With GFN1-xTB (tight binding), we obtain for CaF2-type CoSi₂ (remark: without LO-TO splitting) a highest optical phonon frequency at Γ of 336 cm⁻¹.